Calculated properties

| Compound | Symmetry | Method | Result |
|---|---|---|---|
| Na5NpTe4 | #71 | r2SCAN+rVV10 | spacing between the uppermost valence band and the next one of like spin 0.00 eV |
| Hf4AuGaN2 | P-6m2 | r²SCAN | avg. Bader vol. (Hf) 13.4 Å^3; avg. Bader vol. (Au) 25.1 Å^3; avg. Bader vol. (Ga) 22.3 Å^3; avg. Bader vol. (N) 11.9 Å^3 |
| Sr6ZrO8 | #225 | r²SCAN | Pugh's ratio B/G 1.59; longitudinal sound velocity 6.01 km s⁻¹; speed of sound (transverse waves) 3.52 km s⁻¹; average speed of sound 3.90 km s⁻¹; Debye temperature 448 K; minimum lattice thermal conductivity κ_min 1.1 W/(m K) |
| CaPdAu11 | #12 | r²SCAN | V/N 18.9 Å³ per atom |
| VPd6Au2 | #189 | r²SCAN | maximum ρλ over the transport axes 32.5 ×10⁻¹⁶ Ω m² |
| VPd14Al | #123 | r²SCAN | Curie temperature (Tc) 252 K; molecular-field ordering temperature 340 K; Weiss temperature 340 K; magnon band width 267 meV |
| SrZr4Se8 | #166 | r2SCAN+rVV10 | L* 66; CIE 1976 a* coordinate -12; CIE b* 15; CIELAB chroma 19 |
| Li3MnTi2Se6 | #2 | r²SCAN | hole effective mass at 9° from [110] 0.88 m₀; hole effective mass at 6° from [1−1−1] 4.1 m₀; hole effective mass at 14° from [1−11] 12 m₀ |